r2SCAN+rVV10 predicts that Cs4Sn3Br10 (space group I4/mmm, #139) has a number of electrons in occupied 5p states per Cs atom of 6.0, a barycentre of the filled part of the Cs 5p band referenced to the valence band edge Ev of -9.29 eV, a number of electrons in occupied 5s states per Sn atom of 1.9, a barycentre of the filled part of the Sn 5s band referenced to the valence band edge Ev of -6.28 eV, a number of electrons in occupied 5p states per Sn atom of 1.6 and a number of electrons in occupied 4p states per Br atom of 5.5.

r2SCAN+rVV10 gives NiPt5Se12 (space group C2/m, #12) an average atomic basin volume of nickel from Bader analysis of 10.6 Å3, an average atomic basin volume of platinum from Bader analysis of 17.6 Å3 and an average atomic basin volume of selenium from Bader analysis of 23.9 Å3.

r2SCAN+U gives V4O5F7 (space group P1) a heat of formation of -2.75 eV per atom.

r2SCAN + SOC gives TiMnRu2 (space group P4/mmm) a magnetocrystalline anisotropy constant of 0.80 MJ/m³, an anisotropy energy E_ani of 0.28 meV per magnetic atom, a magnetocrystalline anisotropy field μ₀H_A of 3.0 T, a magnetic hardness parameter of 1.47, a BH_max limit of 93 kJ/m³ and a magnetic polarization J (spin only) of 0.68 T.